Simulation summary

Calculations on GaRuMn2 in No. 123 (pressure: 4 GPa) with PBEsol yield a magnetic moment of 0.00 μ_B/atom. Measurements on GaRuMn2 (C1b, F-43m) find a saturation moment per atom of 0.1 μB (cubic film). Calculations on L21 Co2MnSi (biaxially strained by +2.4% in the (001) plane) with r2SCAN yield a magnetic moment of 1.25 μ_B/atom. Measurements on unstrained Co2MnSi (L2_1 Heusler, Fm-3m) find a saturation moment per atom of 1.23 μB. Calculations on anti-ThCr2Si2-type BiGd2O2 (biaxially strained by +2% in the (001) plane) with r2SCAN yield a magnetic moment of 2.80 μ_B/atom. Calculations on NpSe in No. 225 with HSE06 yield a magnetic moment of 2.16 μ_B/atom. With HSEsol, we obtain for GdNiO2 in P4/mmm (at 8 GPa) a magnetic moment of 1.99 μ_B/atom. With r2SCAN, we obtain for VNi7 in Fm-3m (+2% biaxial strain in the (001) plane) (remark: doubtful) a magnetic moment of 0.30 μ_B/atom. Calculations on Sn6Ru5Co in No. 12 (biaxially strained by +2.4% in the (001) plane, cell otherwise fixed) with LDA yield a magnetic moment of 0.16 μ_B/atom. Calculations on GaFe9Sc2 in No. 123 with r2SCAN yield a magnetic moment of 1.71 μ_B/atom. With rVV10, we obtain for CdVBr4 in No. 12 (spiral magnetic structure, 120° turn angle) a magnetic moment of 0.00 μ_B/atom. With LDA, we obtain for AlFe4 in No. 87 a magnetic moment of 1.47 μ_B/atom. With PBEsol, we obtain for Ni2Fe2Mn3 in No. 44 (pressure: 15 GPa) (remark: doubtful) a magnetic moment of 0.19 μ_B/atom. Calculations on CoGeO3 in No. 63 (at the lattice parameters of MnGeO3) with PBEsol yield a magnetic moment of 0.60 μ_B/atom. With rev-vdW-DF2, we obtain for VHf3Te8 in No. 166 (remark: doubtful) a magnetic moment of 0.00 μ_B/atom. Calculations on Ni4B in No. 166 with r2SCAN yield a magnetic moment of 0.19 μ_B/atom. Calculations on Fe3Rh in No. 59 with r2SCAN (remark: doubtful: it relaxed to a cell whose proportions differ from the given one's by over 8%) yield a magnetic moment of 2.41 μ_B/atom. When Fe0.75Rh0.25 (alloy) is measured, the saturation moment per atom is 2.39 μB (0 K). With r2SCAN, we obtain for Cu4Ni3 in No. 160 a magnetic moment of 0.25 μ_B/atom. With WC, we obtain for PbMn2F6 in P-31m a magnetic moment of 1.11 μ_B/atom. Calculations on Co3Hf in No. 221 with LDA yield a magnetic moment of 0.26 μ_B/atom. As measured, Co3Hf (C15, Fd-3m) has a saturation moment per atom of 0.09 μB. Calculations on Heusler-type Mn3Si with PBEsol (remark: doubtful) yield a magnetic moment of 0.27 μ_B/atom. With PBEsol+SOC, we obtain for C6H23N3NiO7S in No. 2 a magnetic moment of 0.05 μ_B/atom. With r2SCAN, we obtain for NiFe13 in No. 38 (biaxially strained by -0.75% in the (100) plane) (remark: doubtful: it relaxed to a cell whose proportions differ from the given one's by over 8%) a magnetic moment of 2.64 μ_B/atom. Calculations on Eu2PBr in No. 166 with r2SCAN yield a magnetic moment of 3.49 μ_B/atom. Calculations on ordered Zr0.5Ti0.5Co in No. 225 with r2SCAN yield a magnetic moment of 0.46 μ_B/atom. With PBEsol+SOC, we obtain for CrS in No. 194 (biaxially strained by +1.2% in the (0001) plane) a magnetic moment of 0.00 μ_B/atom. Calculations on ZnMnF4 in No. 30 with r2SCAN (remark: not the ground state) yield a magnetic moment of 0.83 μ_B/atom. Calculations on FeMnSe2 in No. 115 with rev-vdW-DF2 yield a magnetic moment of 0.74 μ_B/atom. Calculations on Y2ZnMnO6 in C2/m (spins ferromagnetic) with PBEsol yield a magnetic moment of 0.30 μ_B/atom. Calculations on Pt2Fe3 in No. 194 with PBEsol yield a magnetic moment of 1.98 μ_B/atom. With r2SCAN, we obtain for Ni3Pt3Co2 in No. 6 a magnetic moment of 0.93 μ_B/atom. With PBEsol, we obtain for Pt2Pd3Co4 in No. 12 a magnetic moment of 1.02 μ_B/atom. With PBEsol, we obtain for Cu3NiRuCo2 in No. 42 (I4mm atomic arrangement with 40% mixed pairs) a magnetic moment of 0.32 μ_B/atom. Calculations on Al2CuCo in No. 123 with BEEF-vdW yield a magnetic moment of 0.13 μ_B/atom.